[HSE06] first-layer C_Si antisite with one dangling bond and three C nearest neighbors close to the SiO₂ interface on the polar surfaces of 4H-SiC (model 4), 0.9 Å into the 4H-SiC from interface 1, the Si face, (0001), of 4H-SiC against SiO2, total charge 0, reaction: C-H + HF → C-F + H2 (remark: one path at one site in one model; an end point may not be fully relaxed; more than one step, with one saddle converged; a lower spin state wasn't relaxed; not checked against measurements): energy of the activated complex (ref. charge-neutral passivated site alone and free HF) = 4.48 eV
[r2SCAN+rVV10] near-interface Si dangling bond (back bonds: 2 Si, 1 O) in a HfO₂/SiO₂/Si(001) stack, 0.5 Å into the Si from interface 4, the lower (001) face of Si against SiO2, total charge 0, reaction: among the atoms of Si-H + HF, a step that breaks Si-H, O-H and Hf-F and forms Si-F, Hf-H and H-H (remark: one path at one site in one model; a more direct path may be much lower; not checked against measurements): energy of the activated complex (ref. charge-neutral passivated site alone and free HF) = 0.92 eV
[HISS] dangling bond of N3≡Ga• type near the Si₃N₄ interface with both polar faces of GaN, 0.6 Å into the GaN from interface 1, the Ga face, (0001), of GaN against Si3N4, total charge 0, reaction: Ga-H + HF → Ga-F + H2 (remark: one path at one site in one model; not checked against measurements): energy of the activated complex (ref. charge-neutral passivated site alone and free HF) = 1.82 eV, ΔE of the final state (reference: passivated site alone at q = 0 and free HF) = 0.85 eV, reaction energy ΔEr with non-interacting reactants and non-interacting products = -1.31 eV